formula	symmetry	functional	calculated bandgap energy [eV]
Ni10Co7Fe6Si7O40	P1, No. 1	HSE06	1.57
YbCd7Al4As4S8	R3m	HSE06	1.39